Relaxed structures from a DFT study of W on Hf's site near the interface of amorphous HfO2 on monolayer WSe2

They can include metastable forms and reference structures, such as a clean host or a free molecule. Learned potentials proposed many of the starting structures, and made any amorphous part.

A periodic cell (H8Hf49O104Se32W17, charge -1, net moment 1 μB), relaxed in r2SCAN+rVV10:
210
Lattice="13.1978 0 0 0 11.4296 0 0 0 20.1295" pbc="T T T"
Se 5.346 0.681 1.542
Se 8.663 0.656 1.586
Se 11.971 0.663 1.606
Se 0.414 3.496 1.614
Se 6.975 3.504 1.593
Se 10.332 3.502 1.586
Se 2.048 6.365 1.63
Se 5.307 6.377 1.587
Se 8.656 6.393 1.557
Se 11.97 6.358 1.601
Se 0.401 9.226 1.612
Se 10.326 9.242 1.588
Se 7.015 9.264 1.595
Se 2.049 0.639 1.667
Se 3.679 3.476 1.658
Se 3.662 9.289 1.659
W 8.669 2.567 3.239
W 10.302 5.417 3.239
W 6.999 5.454 3.222
W 5.341 8.292 3.244
W 8.673 8.291 3.24
W 2.031 2.546 3.323
W 5.347 2.495 3.29
W 11.953 2.558 3.282
W 0.388 5.403 3.278
W 3.702 5.416 3.281
W 2.026 8.275 3.292
W 11.95 8.266 3.268
W 0.375 11.113 3.306
W 10.323 11.138 3.263
W 3.779 11.198 3.316
W 6.966 11.19 3.257
Se 8.66 0.673 4.918
Se 7.025 3.533 4.89
Se 10.287 3.528 4.92
Se 2.025 6.36 4.921
Se 5.365 6.39 4.906
Se 8.648 6.378 4.893
Se 11.927 6.362 4.939
Se 3.711 9.237 4.947
Se 7.002 9.248 4.895
Se 10.301 9.232 4.933
Se 2.049 0.63 4.978
Se 11.936 0.665 4.963
Se 0.376 3.52 4.966
Se 3.701 3.51 4.962
Se 0.383 9.209 4.965
Se 5.428 0.685 5.057
H 2.891 6.061 6.923
H 8.33 7.603 7.059
H 0.285 0.384 7.553
O 5.652 3.356 7.638
H 7.203 5.864 7.579
O 3.518 6.281 7.635
O 0.923 2.123 7.756
O 10.939 2.476 7.832
O 13.179 10.918 7.776
O 8.252 8.129 7.868
Hf 6.088 1.481 8.007
O 6.482 6.195 8.126
O 4.01 0.99 8.223
O 2.583 9.516 8.22
O 8.107 1.197 8.3
O 13 5.037 8.532
Hf 12.621 3.145 8.63
Hf 4.827 4.849 8.586
O 0.947 7.65 8.579
O 6.069 10.903 8.741
O 10.495 6.433 8.898
O 11.811 8.658 8.856
Hf 2.392 1.959 9.034
O 4.846 8.736 8.973
O 3.09 3.925 9.103
Hf 2.942 7.642 9.086
Hf 0.54 9.648 9.105
Hf 4 10.596 9.206
Hf 9.83 1.951 9.333
Hf 6.593 7.887 9.329
Hf 9.854 8.327 9.252
Hf 12.518 6.725 9.459
O 8.619 3.662 9.576
O 9.72 11.195 9.786
O 2.076 0.105 9.864
O 4.606 6.546 9.925
O 8.012 9.336 9.891
W 7.644 11.393 9.933
O 6.182 1.658 10.022
O 0.79 2.868 10.235
O 11.671 1.314 10.28
O 11.209 3.651 10.317
O 5.849 4.513 10.279
Hf 9.76 5.168 10.487
O 2.061 6.269 10.596
O 8.645 7.043 10.595
O 2.178 9.107 10.636
O 12.94 10.524 10.929
Hf 2.274 4.273 11.047
O 3.258 2.289 11.068
Hf 7.166 3.215 11.062
O 13.124 7.871 11.123
O 8.467 1.399 11.196
O 10.427 8.951 11.183
O 4.398 10.764 11.241
O 11.379 6.113 11.289
O 6.332 7.891 11.44
Hf 11.03 11.091 11.364
Hf 12.531 2.623 11.783
Hf 5.215 6.027 11.824
O 7.051 10.494 11.752
Hf 1.565 10.984 11.812
O 8.759 4.317 12.049
Hf 8.4 8.759 12.027
Hf 1.738 7.709 12.099
Hf 4.447 1.252 12.271
O 0.765 4.288 12.333
O 3.718 4.798 12.313
O 3.81 7.824 12.424
O 0.726 1.274 12.631
O 6.313 1.993 12.58
Hf 11.656 7.62 12.62
Hf 5.253 9.367 12.616
O 6.311 4.506 12.652
O 11.257 1.2 12.775
O 9.386 10.638 12.907
O 2.948 0.2 13.187
Hf 7.651 0.506 13.163
O 1.338 9.471 13.16
O 11.735 3.691 13.337
O 0.446 7.024 13.546
O 9.714 8.033 13.486
O 5.565 11.271 13.631
O 7.098 8.861 13.659
O 11.909 9.46 13.662
O 8.617 2.219 13.848
O 3.713 2.491 13.868
Hf 7.893 4.182 13.928
O 5.239 6.351 14.011
Hf 13.181 5.032 14.13
O 8.012 6.189 14.114
O 11.419 6.177 14.108
Hf 10.559 2.356 14.301
Hf 1.919 1.554 14.396
Hf 4.399 4.328 14.363
O 2.768 5.516 14.61
O 4.775 8.981 14.652
O 0.69 3.114 14.796
Hf 10.251 9.992 14.787
Hf 0.362 9.401 15.036
O 6.318 3.898 15.124
Hf 6.649 7.491 15.087
O 7.719 11.287 15.12
O 9.643 4.237 15.168
Hf 9.754 6.465 15.179
O 10.219 0.609 15.343
Hf 3.514 7.23 15.261
O 1.282 11.231 15.374
Hf 5.638 10.697 15.566
O 2.03 8.515 15.758
O 10.184 8.319 15.945
O 11.966 10.306 16.003
O 11.53 2.557 16.127
O 13.13 5.166 16.148
O 2.31 2.066 16.419
O 5.213 7.015 16.404
O 4.277 3.921 16.481
O 7.965 6.803 16.455
O 6.1 1.102 16.647
O 6.693 9.292 16.587
O 4.03 11.045 16.799
Hf 8.344 0.735 16.944
O 8.168 2.813 16.894
Hf 0.27 3.189 16.871
O 12.861 7.982 16.871
Hf 6.239 3.371 17.095
O 10.22 5.809 17.119
O 2.965 6.557 17.097
Hf 11.429 0.535 17.166
O 9.649 10.557 17.203
Hf 10.119 3.694 17.29
Hf 1.984 0.132 17.358
O 0.124 1.162 17.575
Hf 1.689 7.976 17.833
Hf 10.841 8.857 17.812
Hf 12.388 6.087 17.939
O 10.001 1.647 18.019
Hf 3.248 3.099 18.038
O 6.469 5.109 18.078
O 11.931 4.058 18.179
O 1.455 3.766 18.319
Hf 8.188 6.398 18.343
Hf 4.754 6.459 18.25
O 1.404 9.936 18.258
Hf 5.11 0.482 18.431
O 7.341 0.018 18.541
Hf 7.107 9.397 18.547
O 8.89 8.331 18.606
O 3.13 1.117 18.745
O 5.243 2.559 18.66
O 11.804 10.492 18.701
O 9.027 4.537 18.947
O 0.825 6.588 18.897
O 6.475 7.471 18.914
O 3.61 8.068 18.931
H 12.755 10.366 18.891
O 11.282 7.362 18.973
O 3.663 4.928 19.137
O 5.279 10.056 19.133
H 4.111 8.898 19.166
H 2.742 5.241 19.252
H 8.516 3.958 19.53

A periodic cell (H8Hf49O104Se32W17, charge -1, net moment 1 μB), relaxed in r2SCAN+rVV10:
210
Lattice="13.1978 0 0 0 11.4296 0 0 0 20.1295" pbc="T T T"
Se 6.982 3.493 1.539
Se 8.652 6.389 1.538
Se 2.021 0.634 1.627
Se 8.664 0.64 1.559
Se 11.955 0.646 1.602
Se 5.326 0.663 1.611
Se 0.389 3.495 1.589
Se 3.656 3.469 1.607
Se 10.327 3.491 1.556
Se 2.022 6.371 1.598
Se 5.293 6.367 1.559
Se 11.961 6.358 1.575
Se 0.39 9.224 1.598
Se 10.315 9.235 1.578
Se 3.654 9.264 1.615
Se 7.013 9.252 1.569
W 8.657 2.556 3.205
W 3.661 5.397 3.238
W 6.993 5.414 3.182
W 10.3 5.404 3.21
W 5.336 8.296 3.209
W 8.653 8.286 3.226
W 7.014 11.144 3.246
W 2.017 2.539 3.282
W 5.343 2.575 3.253
W 11.938 2.551 3.263
W 0.377 5.403 3.256
W 2.034 8.274 3.272
W 11.941 8.258 3.251
W 0.383 11.115 3.293
W 3.683 11.136 3.294
W 10.297 11.13 3.258
Se 5.34 6.371 4.83
Se 5.375 0.681 4.938
Se 8.653 0.673 4.912
Se 11.927 0.653 4.947
Se 0.369 3.514 4.939
Se 3.671 3.507 4.919
Se 7.031 3.533 4.859
Se 10.274 3.518 4.899
Se 2.02 6.357 4.911
Se 8.635 6.357 4.852
Se 11.918 6.352 4.918
Se 0.378 9.2 4.947
Se 3.707 9.21 4.933
Se 6.996 9.224 4.896
Se 10.289 9.216 4.923
Se 2.03 0.64 4.966
H 5.722 6.654 7.071
O 5.429 3.387 7.262
H 2.712 5.616 7.31
H 8.47 6.745 7.41
H 0.365 0.341 7.563
O 3.474 6.052 7.714
O 0.124 10.841 7.723
O 0.937 2.065 7.785
O 10.957 2.511 7.895
O 6.049 6.276 7.9
O 8.369 7.494 8.011
Hf 5.98 1.74 8.128
O 2.843 9.37 8.2
O 8.021 1.396 8.336
O 4.106 0.927 8.395
O 13.108 5.031 8.507
O 1.041 7.673 8.549
Hf 12.672 3.156 8.639
O 6.184 10.922 8.603
Hf 4.974 4.676 8.748
O 11.928 8.637 8.897
W 8.057 10.909 8.917
O 10.693 6.38 9.002
Hf 2.383 1.855 9.108
O 3.153 3.764 9.128
Hf 2.978 7.496 9.146
Hf 0.628 9.639 9.142
Hf 9.972 8.252 9.234
Hf 4.137 10.413 9.26
O 4.994 8.473 9.367
Hf 9.865 2.07 9.467
Hf 6.834 7.404 9.494
O 8.757 3.829 9.573
Hf 12.719 6.698 9.56
O 5.839 2.913 9.704
O 9.724 11.235 9.728
O 8.038 9.132 9.81
O 2.088 11.366 9.792
O 0.827 2.875 10.248
O 6.47 5.451 10.2
O 4.049 5.978 10.23
O 11.672 1.3 10.325
O 11.295 3.638 10.373
Hf 9.917 5.221 10.6
O 1.63 6.245 10.611
O 2.255 9.03 10.626
O 8.789 7.029 10.707
Hf 7.344 3.342 11.046
Hf 2.355 4.353 11.001
O 13.028 10.59 10.955
O 3.157 2.107 11.121
O 8.604 1.712 11.237
O 13.118 8.045 11.18
O 10.45 9.006 11.153
O 4.328 10.769 11.298
O 11.579 6.092 11.386
Hf 11.127 11.097 11.412
O 6.386 7.783 11.599
Hf 12.619 2.64 11.833
O 7.059 10.37 11.775
Hf 1.686 11.002 11.823
Hf 5.212 6.048 11.917
Hf 8.421 8.789 12.031
O 8.85 4.423 12.138
Hf 1.721 7.739 12.14
O 6.287 1.877 12.176
Hf 4.394 1.272 12.398
O 0.857 4.243 12.373
O 3.733 4.655 12.405
O 3.804 7.768 12.452
O 6.317 4.417 12.557
Hf 11.677 7.679 12.647
Hf 5.332 9.381 12.583
O 0.773 1.252 12.661
O 11.309 1.215 12.82
O 9.424 10.689 12.847
Hf 7.679 0.53 12.92
O 1.352 9.503 13.161
O 2.952 0.15 13.33
O 11.774 3.716 13.357
O 9.741 8.07 13.488
O 0.425 7.109 13.607
O 11.888 9.559 13.642
O 5.604 11.322 13.587
O 7.161 8.88 13.74
O 8.533 2.266 13.864
O 3.717 2.454 13.986
Hf 7.854 4.224 13.953
Hf 0.031 5.057 14.131
O 7.988 6.225 14.117
O 11.438 6.207 14.139
O 5.212 6.291 14.079
Hf 10.514 2.406 14.267
Hf 1.892 1.528 14.449
Hf 4.271 4.349 14.443
O 2.668 5.596 14.607
O 4.798 9.002 14.611
O 0.714 3.136 14.831
Hf 10.182 10.052 14.784
Hf 0.32 9.411 15.037
O 7.753 11.307 15.017
O 6.235 3.913 15.1
Hf 6.64 7.51 15.094
O 9.625 4.277 15.158
Hf 9.757 6.503 15.153
O 10.191 0.675 15.338
Hf 3.496 7.298 15.253
O 1.224 11.239 15.428
Hf 5.687 10.73 15.496
O 2.035 8.588 15.772
O 10.153 8.358 15.931
O 11.914 10.325 16.006
O 11.521 2.601 16.1
O 13.149 5.189 16.156
O 5.181 7.117 16.422
O 2.294 2.075 16.474
O 4.22 3.97 16.539
O 7.956 6.82 16.458
O 6.105 1.139 16.57
O 6.709 9.332 16.566
Hf 8.325 0.783 16.835
O 12.865 8.025 16.835
O 4.042 11.07 16.765
O 8.142 2.873 16.866
Hf 0.257 3.213 16.889
Hf 11.406 0.579 17.149
Hf 6.211 3.4 17.074
O 10.235 5.85 17.1
O 2.948 6.593 17.087
O 9.61 10.591 17.161
Hf 10.108 3.731 17.26
Hf 1.971 0.137 17.385
O 0.1 1.182 17.591
Hf 1.676 8.009 17.828
Hf 10.825 8.902 17.782
Hf 12.368 6.119 17.91
O 9.973 1.692 17.984
Hf 3.223 3.1 18.09
O 6.443 5.135 18.069
O 11.914 4.094 18.176
Hf 4.737 6.49 18.239
Hf 8.168 6.433 18.337
O 1.392 9.956 18.311
Hf 5.113 0.483 18.357
O 1.431 3.762 18.37
O 7.325 0.06 18.465
Hf 7.123 9.442 18.506
O 5.247 2.55 18.645
O 8.889 8.361 18.605
O 11.753 10.542 18.701
O 3.138 1.104 18.77
O 9.014 4.573 18.928
O 0.807 6.616 18.883
O 6.469 7.51 18.904
O 3.602 8.098 18.936
H 12.7 10.42 18.908
O 11.294 7.422 18.953
O 3.634 4.965 19.142
H 4.115 8.928 19.147
O 5.297 10.093 19.143
H 2.708 5.275 19.222
H 8.485 3.974 19.471

A periodic cell (H8Hf49O104Se32W17, charge +2), relaxed in HSE06+D3(BJ):
210
Lattice="13.1978 0 0 0 11.4296 0 0 0 20.1295" pbc="T T T"
Se 2.058 0.676 1.635
Se 5.352 0.709 1.621
Se 8.697 0.687 1.562
Se 11.992 0.686 1.598
Se 0.426 3.541 1.601
Se 3.689 3.518 1.624
Se 7.013 3.537 1.559
Se 10.361 3.536 1.569
Se 2.059 6.41 1.627
Se 5.324 6.402 1.585
Se 8.683 6.421 1.551
Se 12.002 6.393 1.601
Se 0.431 9.259 1.612
Se 3.683 9.3 1.632
Se 7.04 9.288 1.577
Se 10.353 9.272 1.584
W 8.69 2.596 3.202
W 3.699 5.436 3.25
W 10.331 5.448 3.212
W 7.028 5.456 3.189
W 5.366 8.336 3.212
W 8.687 8.322 3.212
W 11.977 8.299 3.25
W 7.047 11.189 3.228
W 10.332 11.172 3.24
W 2.05 2.58 3.278
W 5.374 2.618 3.252
W 11.973 2.589 3.251
W 0.412 5.441 3.264
W 2.071 8.316 3.279
W 0.417 11.156 3.28
W 3.717 11.176 3.292
Se 7.067 3.569 4.846
Se 5.381 6.418 4.825
Se 8.671 6.405 4.842
Se 2.06 0.68 4.942
Se 5.416 0.721 4.917
Se 8.687 0.711 4.882
Se 11.958 0.691 4.912
Se 0.397 3.549 4.919
Se 3.699 3.541 4.902
Se 10.311 3.557 4.876
Se 2.052 6.397 4.901
Se 11.95 6.395 4.905
Se 0.41 9.247 4.927
Se 3.744 9.255 4.919
Se 7.032 9.271 4.862
Se 10.319 9.261 4.891
H 2.925 5.752 7.017
H 5.963 6.499 6.989
O 5.421 3.445 7.265
H 8.383 7.146 7.291
H 0.351 0.381 7.472
O 1.033 2.205 7.726
O 3.528 6.055 7.705
O 0.09 10.924 7.743
O 11.084 2.375 7.867
O 6.203 6.21 7.883
Hf 5.936 1.75 8.035
O 8.278 7.811 7.981
O 2.759 9.426 8.148
O 4.075 0.931 8.275
O 7.915 1.278 8.497
O 13.048 5.128 8.486
Hf 12.74 3.247 8.556
O 1.001 7.698 8.574
Hf 4.975 4.708 8.743
O 11.867 8.698 8.895
O 10.578 6.475 8.969
Hf 2.989 7.559 9.025
Hf 2.422 1.92 9.057
O 5.031 8.671 9.142
Hf 0.643 9.695 9.102
O 6.13 11.166 9.087
Hf 9.902 8.371 9.242
O 9.547 11.003 9.244
Hf 9.942 1.948 9.337
O 3.162 3.843 9.251
Hf 4.035 10.479 9.257
Hf 6.683 7.484 9.447
Hf 12.608 6.792 9.485
O 8.772 3.642 9.605
O 5.773 2.855 9.674
O 2.102 11.423 9.736
O 7.944 9.257 9.825
W 7.833 11.209 9.832
O 4.416 6.399 10.051
O 0.753 2.813 10.212
O 6.514 5.32 10.23
O 11.304 3.558 10.28
Hf 9.885 5.187 10.499
O 11.332 1.106 10.586
O 1.873 6.227 10.623
O 2.3 9.053 10.566
O 8.735 7.087 10.656
O 8.386 1.194 10.963
Hf 7.21 3.433 10.989
O 13.134 10.603 10.96
O 3.149 2.042 11.123
Hf 2.25 4.28 11.084
O 13.107 7.983 11.153
O 10.389 9.074 11.171
O 11.491 6.083 11.325
O 4.274 10.762 11.332
O 6.344 7.874 11.547
O 7.184 10.553 11.607
Hf 12.548 2.567 11.847
Hf 11.318 10.906 11.778
Hf 1.805 11.088 11.783
Hf 5.221 6.09 11.905
O 8.781 4.426 12.035
Hf 1.73 7.736 12.054
Hf 8.433 8.692 12.079
O 6.366 1.909 12.236
O 3.74 4.746 12.293
Hf 4.449 1.298 12.408
O 0.77 4.177 12.393
O 3.798 7.824 12.483
O 0.828 1.274 12.632
O 6.264 4.435 12.589
Hf 5.224 9.349 12.633
Hf 11.693 7.575 12.67
O 9.392 10.658 12.994
Hf 7.678 0.5 13.148
O 11.459 1.116 13.057
O 1.408 9.549 13.09
O 11.714 3.68 13.32
O 3.013 0.208 13.359
O 0.438 7.016 13.498
O 9.746 7.991 13.466
O 11.898 9.58 13.502
O 5.64 11.29 13.58
O 8.627 2.243 13.666
O 7.1 8.925 13.668
O 3.743 2.533 13.919
Hf 7.889 4.224 13.909
O 5.24 6.348 14.044
O 7.978 6.216 14.137
Hf 13.18 5.021 14.18
O 11.432 6.164 14.157
Hf 1.931 1.612 14.445
Hf 10.545 2.389 14.354
Hf 4.382 4.381 14.421
O 2.748 5.563 14.603
O 4.751 9.026 14.638
O 0.648 3.122 14.854
Hf 0.435 9.592 14.883
Hf 10.215 10.069 14.915
O 6.32 3.864 15.091
O 9.592 4.228 15.14
Hf 6.632 7.552 15.129
O 7.694 11.327 15.114
Hf 9.742 6.464 15.211
Hf 3.451 7.287 15.265
O 10.099 0.688 15.428
O 1.333 11.3 15.396
Hf 5.632 10.747 15.565
O 1.872 8.506 15.736
O 12.012 10.438 15.841
O 10.249 8.316 15.944
O 11.494 2.574 16.171
O 13.089 5.174 16.203
O 5.161 7.073 16.393
O 2.315 2.103 16.455
O 4.281 3.97 16.497
O 7.969 6.894 16.463
O 6.642 9.34 16.593
O 6.108 1.111 16.658
O 4.034 11.086 16.815
O 8.165 2.802 16.9
Hf 0.234 3.208 16.934
Hf 8.342 0.74 16.954
Hf 6.241 3.398 17.091
O 10.154 5.763 17.119
O 2.913 6.632 17.085
O 12.716 7.959 17.12
O 9.697 10.504 17.112
Hf 11.421 0.524 17.195
Hf 1.987 0.172 17.41
Hf 10.088 3.671 17.365
O 0.114 1.166 17.587
Hf 1.593 7.99 17.86
Hf 10.811 8.767 17.888
O 6.463 5.152 18.024
O 9.984 1.608 18.059
Hf 3.242 3.134 18.067
Hf 12.352 6.064 18.069
O 11.894 4.027 18.241
Hf 4.716 6.503 18.242
O 1.379 9.959 18.255
Hf 5.112 0.507 18.436
O 1.441 3.761 18.365
Hf 8.172 6.416 18.357
O 7.352 11.426 18.544
O 5.248 2.585 18.648
O 8.829 8.362 18.629
Hf 7.04 9.401 18.584
O 11.819 10.429 18.647
O 3.141 1.15 18.773
H 12.777 10.304 18.794
O 6.436 7.471 18.925
O 3.559 8.088 18.935
O 8.97 4.538 18.979
O 0.812 6.581 18.967
O 3.637 4.976 19.127
O 11.098 7.223 19.058
H 4.036 8.914 19.185
O 5.245 10.101 19.173
H 2.721 5.281 19.263
H 8.466 3.988 19.589

A periodic cell (H8Hf49O104Se32W17, charge +2), relaxed in HSE06+D3(BJ):
210
Lattice="13.1978 0 0 0 11.4296 0 0 0 20.1295" pbc="T T T"
Se 8.687 0.69 1.549
Se 7.003 3.539 1.544
Se 8.672 6.423 1.535
Se 2.043 0.678 1.62
Se 5.345 0.712 1.605
Se 11.98 0.69 1.587
Se 0.411 3.541 1.587
Se 3.677 3.515 1.609
Se 10.349 3.535 1.556
Se 2.048 6.411 1.613
Se 5.316 6.404 1.565
Se 11.991 6.392 1.588
Se 0.417 9.265 1.595
Se 3.673 9.307 1.61
Se 7.033 9.292 1.56
Se 10.342 9.275 1.569
W 5.365 2.618 3.237
W 8.677 2.599 3.19
W 11.962 2.592 3.241
W 0.401 5.439 3.25
W 3.69 5.439 3.229
W 10.319 5.449 3.196
W 7.017 5.458 3.173
W 5.356 8.339 3.189
W 8.677 8.324 3.196
W 11.967 8.301 3.234
W 7.036 11.191 3.214
W 10.321 11.174 3.228
W 2.037 2.58 3.262
W 2.06 8.323 3.257
W 0.405 11.158 3.267
W 3.707 11.18 3.272
Se 7.052 3.573 4.833
Se 5.37 6.424 4.805
Se 8.66 6.407 4.825
Se 7.019 9.271 4.846
Se 2.05 0.681 4.927
Se 5.403 0.721 4.901
Se 8.675 0.713 4.869
Se 11.947 0.693 4.902
Se 0.389 3.548 4.91
Se 3.687 3.544 4.881
Se 10.297 3.56 4.862
Se 2.042 6.404 4.877
Se 11.939 6.396 4.889
Se 0.401 9.248 4.913
Se 3.735 9.259 4.893
Se 10.309 9.261 4.877
H 2.965 5.763 6.866
H 5.865 6.536 6.997
O 5.371 3.373 7.243
H 8.393 7.087 7.263
H 0.319 0.35 7.508
O 3.444 5.962 7.681
O 0.077 10.872 7.73
O 0.944 2.126 7.794
O 11.017 2.555 7.834
O 6.093 6.214 7.882
O 8.282 7.716 7.986
O 3.068 9.273 7.969
Hf 5.904 1.702 8.059
O 4.07 0.872 8.309
O 7.886 1.267 8.517
O 13.081 5.113 8.545
O 0.955 7.808 8.509
Hf 12.711 3.243 8.62
Hf 4.899 4.659 8.685
O 9.279 10.589 8.815
O 11.827 8.73 8.931
O 10.635 6.448 9.017
Hf 2.918 7.528 8.951
O 6.118 11.049 9.038
Hf 2.396 1.84 9.066
Hf 9.843 1.972 9.229
Hf 9.879 8.375 9.234
Hf 0.49 9.733 9.206
O 3.165 3.707 9.256
Hf 4.027 10.361 9.262
O 5.023 8.455 9.381
Hf 12.659 6.805 9.524
Hf 6.747 7.397 9.468
O 8.762 3.694 9.648
O 5.759 2.878 9.66
O 2.072 11.317 9.655
W 7.825 11.036 9.761
O 7.874 9.081 9.93
O 11.093 0.739 10.142
O 6.365 5.388 10.191
O 3.948 6.023 10.174
O 0.833 2.901 10.267
O 11.348 3.426 10.388
O 2.338 9.031 10.418
Hf 9.957 5.194 10.555
O 1.515 6.341 10.578
O 8.765 6.987 10.687
O 8.566 0.886 10.883
Hf 2.278 4.53 10.947
Hf 7.156 3.551 10.969
O 13.16 10.79 11.019
O 3.111 1.707 11.118
O 13.052 8.179 11.143
O 10.292 9.143 11.136
O 11.581 6.084 11.367
O 4.288 10.694 11.356
O 6.346 7.749 11.63
O 7.163 10.454 11.609
Hf 11.253 11.01 11.68
Hf 1.855 11.31 11.762
Hf 5.082 6.085 11.908
Hf 12.74 2.812 11.957
Hf 1.71 7.899 12.01
O 6.463 1.896 12.102
O 8.78 4.434 12.054
Hf 8.411 8.62 12.088
Hf 4.525 1.276 12.424
O 0.876 4.346 12.406
O 3.652 4.685 12.374
O 3.765 7.807 12.43
O 6.24 4.48 12.555
Hf 5.256 9.327 12.595
O 0.871 1.401 12.744
Hf 11.726 7.626 12.703
O 11.398 1.339 12.766
O 1.478 9.688 13.016
O 9.432 10.67 13.024
Hf 7.742 0.472 13.1
O 3.076 0.246 13.402
O 9.782 7.947 13.444
O 11.892 3.784 13.49
O 0.494 7.218 13.526
O 11.908 9.609 13.499
O 5.698 11.302 13.546
O 8.633 2.246 13.645
O 7.124 8.919 13.7
O 3.851 2.528 13.939
Hf 7.86 4.217 13.905
O 7.965 6.21 14.134
O 5.145 6.328 14.063
O 11.555 6.247 14.229
Hf 10.575 2.457 14.291
Hf 0.198 5.163 14.291
Hf 2.03 1.647 14.509
Hf 4.292 4.414 14.477
O 2.595 5.619 14.62
O 4.734 9.039 14.596
Hf 0.479 9.652 14.799
O 0.83 3.241 14.922
Hf 10.262 10.077 14.896
O 6.261 3.886 15.065
O 9.606 4.243 15.073
Hf 6.626 7.537 15.123
O 7.729 11.347 15.092
Hf 9.778 6.469 15.176
O 10.22 0.716 15.324
Hf 3.409 7.331 15.277
O 1.372 11.337 15.405
Hf 5.65 10.756 15.535
O 1.842 8.552 15.751
O 12.077 10.425 15.84
O 10.262 8.322 15.937
O 11.54 2.615 16.131
O 13.155 5.235 16.297
O 7.99 6.915 16.447
O 5.136 7.112 16.386
O 2.4 2.098 16.508
O 4.258 4.037 16.542
O 6.113 1.125 16.622
O 6.634 9.347 16.569
O 8.17 2.827 16.846
O 4.055 11.083 16.803
Hf 8.357 0.754 16.918
Hf 0.258 3.244 16.966
O 9.735 10.545 17.04
Hf 11.461 0.547 17.136
Hf 6.245 3.418 17.066
O 10.177 5.752 17.075
O 2.892 6.663 17.088
O 12.695 7.956 17.222
Hf 10.107 3.676 17.329
Hf 2.013 0.166 17.429
O 0.145 1.184 17.569
Hf 1.565 8.001 17.892
Hf 10.813 8.785 17.878
O 10 1.62 17.993
O 6.488 5.168 17.993
Hf 3.261 3.135 18.124
Hf 12.332 6.074 18.14
Hf 4.724 6.509 18.231
O 11.894 4.024 18.251
Hf 8.209 6.441 18.339
O 1.403 9.966 18.299
Hf 5.133 0.515 18.413
O 1.452 3.733 18.428
O 7.37 0.004 18.496
O 5.279 2.593 18.634
O 8.822 8.413 18.596
Hf 7.028 9.406 18.561
O 11.802 10.466 18.631
O 3.174 1.136 18.799
H 12.752 10.343 18.817
O 8.989 4.546 18.945
O 6.45 7.472 18.907
O 3.569 8.082 18.943
O 0.804 6.593 19.023
O 3.645 5.001 19.142
O 10.993 7.206 19.053
H 4.034 8.91 19.198
O 5.253 10.122 19.174
H 2.732 5.307 19.295
H 8.485 4.001 19.558
